[GGA-PBEsol] gamma-Ge3N4: volume = 10.0 Å³ per atom